First-principles data

WSi (P4/nmm) by r²SCAN → mass density 12.58 g cm⁻³, E_coh per atom 6.55 eV/atom, density of states at the Fermi level 0.192 per eV per atom
RuOs2Ir (Amm2) by r²SCAN → mass density 20.10 g cm⁻³, E_coh per atom 7.45 eV/atom, density of states at the Fermi level 0.597 per eV per atom
Al₂Te₃ (C2/m, no. 12) by r2SCAN+rVV10 → mass density 4.36 g cm⁻³, E_coh per atom 3.50 eV/atom [observed: Al2Te3 (phase not stated): density 4.54 g/cm³, cohesive energy 3.36 eV per atom (heats of formation)]
Co₃Ga₂ (P4/mmm, no. 123) by r2SCAN+rVV10 → mass density 9.15 g cm⁻³, energy relative to the most stable decomposition products 20 meV atom⁻¹, E_coh per atom 4.36 eV/atom, density of states at the Fermi level 0.51 per eV per atom
MnTiN (P4/mmm, no. 123) by GGA-PBEsol → mass density 6.54 g cm⁻³, energy relative to the most stable decomposition products 65 meV atom⁻¹, density of states at the Fermi level 0.52 per eV per atom
BaZn4O5 (Pca21) by r²SCAN → mass density 5.80 g cm⁻³, energy relative to the most stable decomposition products 38 meV atom⁻¹, E_coh per atom 4.06 eV/atom
HfO(C₂O₄) (C2/c, no. 15) by r2SCAN+rVV10 → mass density 4.79 g cm⁻³, energy relative to the most stable decomposition products 102 meV atom⁻¹, E_coh per atom 6.67 eV/atom
Zn₅MnO₅(OH)₆F (P3m1, no. 156) by r²SCAN → mass density 3.91 g cm⁻³, energy relative to the most stable decomposition products 108 meV atom⁻¹, E_coh per atom 3.70 eV/atom
CrRuTe₃ (P6̄m2, no. 187) by r2SCAN+rVV10 → mass density 7.26 g cm⁻³, energy relative to the most stable decomposition products 170 meV atom⁻¹, E_coh per atom 3.84 eV/atom, density of states at the Fermi level 0.54 per eV per atom
CoHf₂Se₆ (P3̄m1, no. 164) by r2SCAN+rVV10 → mass density 7.15 g cm⁻³, energy relative to the most stable decomposition products 43 meV atom⁻¹, E_coh per atom 4.95 eV/atom, density of states at the Fermi level 0.08 per eV per atom
NiSnSb₂S₆ (P2₁/c, no. 14) by r2SCAN+rVV10 → mass density 4.75 g cm⁻³, energy relative to the most stable decomposition products 6 meV atom⁻¹, E_coh per atom 3.66 eV/atom
TiSeF₈ (P2₁/c, no. 14) by r2SCAN+rVV10 → mass density 3.20 g cm⁻³, energy relative to the most stable decomposition products 4 meV atom⁻¹, E_coh per atom 4.21 eV/atom
BeCr2O4 (Fd-3m) by r²SCAN → mass density 4.78 g cm⁻³, energy relative to the most stable decomposition products 54 meV atom⁻¹, E_coh per atom 5.71 eV/atom [observed: BeCr2O4 (Pnma): density 4420 kg/m³]
BaGe₂VO₆ (C2/c, no. 15) by r2SCAN+U → mass density 5.26 g cm⁻³, energy relative to the most stable decomposition products 63 meV atom⁻¹
Ag₂InAs (Pmm2, no. 25) by r2SCAN+rVV10 → mass density 7.48 g cm⁻³, energy relative to the most stable decomposition products 28 meV atom⁻¹, E_coh per atom 3.16 eV/atom, density of states at the Fermi level 0.16 per eV per atom
Bi₂SiSe₅ (C2/m, no. 12) by r2SCAN+rVV10 → mass density 6.28 g cm⁻³, energy relative to the most stable decomposition products 147 meV atom⁻¹, E_coh per atom 3.24 eV/atom
YAl₃Se₆ (C2/c, no. 15) by r2SCAN+rVV10 → mass density 4.25 g cm⁻³, energy relative to the most stable decomposition products 29 meV atom⁻¹, E_coh per atom 4.45 eV/atom
zinc-blende CuCl (F-43m) by r²SCAN → mass density 4.28 g cm⁻³, energy relative to the most stable decomposition products 53 meV atom⁻¹, E_coh per atom 3.15 eV/atom [observed: density 4.139 g/cm³ (sphalerite, 298 K, X-ray density), cohesive energy 143 kcal/mol]
AgTaSb₂Te₆ (P3̄m1, no. 164) by r2SCAN+rVV10 → mass density 7.24 g cm⁻³, energy relative to the most stable decomposition products 80 meV atom⁻¹, E_coh per atom 3.34 eV/atom, density of states at the Fermi level 0.34 per eV per atom
Sc₂Ta₂N (P4/nmm, no. 129) by r²SCAN → mass density 9.41 g cm⁻³, energy relative to the most stable decomposition products 110 meV atom⁻¹, E_coh per atom 6.53 eV/atom, density of states at the Fermi level 0.97 per eV per atom
Mn₂WO₄ (P2₁/c, no. 14) by r2SCAN+U → mass density 7.47 g cm⁻³
Sc₂ZrNbN₅ (P1̄, no. 2), spin polarization neglected by r²SCAN → mass density 5.07 g cm⁻³, E_coh per atom 6.64 eV/atom
Cu4SnO4 (P1) by r2SCAN+rVV10 → mass density 7.32 g cm⁻³, energy relative to the most stable decomposition products 80 meV atom⁻¹, E_coh per atom 4.42 eV/atom, density of states at the Fermi level 0.12 per eV per atom
Mn2Sn (P63/mmc) by r²SCAN → mass density 7.13 g cm⁻³, energy relative to the most stable decomposition products 45 meV atom⁻¹, E_coh per atom 3.25 eV/atom, density of states at the Fermi level 0.51 per eV per atom
La₂Ge₃N₄ (P4̄2₁m, no. 113) by r²SCAN → mass density 6.11 g cm⁻³, E_coh per atom 5.07 eV/atom
CuNi₄Se₅ (Pmma, no. 51) by r2SCAN+rVV10 → mass density 6.96 g cm⁻³, energy relative to the most stable decomposition products 21 meV atom⁻¹, E_coh per atom 4.04 eV/atom, density of states at the Fermi level 0.32 per eV per atom
YZn2MoO6 (Pc) by r²SCAN → mass density 5.65 g cm⁻³, energy relative to the most stable decomposition products 51 meV atom⁻¹, E_coh per atom 5.34 eV/atom, density of states at the Fermi level 0.05 per eV per atom
Pr2RuO5 (P4/n) by r²SCAN → mass density 6.76 g cm⁻³
CoAl2Se4 (Fd-3m) by r2SCAN+rVV10 → mass density 4.93 g cm⁻³, energy relative to the most stable decomposition products 13 meV atom⁻¹, E_coh per atom 4.11 eV/atom
CaGe₂Bi₂ (P2₁/m, no. 11) by r²SCAN → mass density 6.66 g cm⁻³, energy relative to the most stable decomposition products 82 meV atom⁻¹, E_coh per atom 3.18 eV/atom, density of states at the Fermi level 0.16 per eV per atom
CuSc3O5 (P63/mmc) by r²SCAN → mass density 4.65 g cm⁻³, energy relative to the most stable decomposition products 336 meV atom⁻¹, E_coh per atom 6.32 eV/atom
Pt₂S₅ (P2₁/m, no. 11), spin polarization neglected by r2SCAN+rVV10 → mass density 6.33 g cm⁻³, E_coh per atom 4.33 eV/atom